Formula & Symmetry & System & Functional & Transition level above valence band (+1/0) [eV] & Transition level below conduction band (+1/0) [eV] & Transition level above valence band (0/-1) [eV] & Transition level below conduction band (0/-1) [eV] \\
\hline
fibrous red elemental phosphorus & #2 & Se at a substitutional site, Wyck. 2i, x/a = 0.29, y/b = 0.37, z/c = 0.33 & r²SCAN+rVV10 with HSE06 band edges & 1.06 & 1.29 & 1.82 & 0.53 \\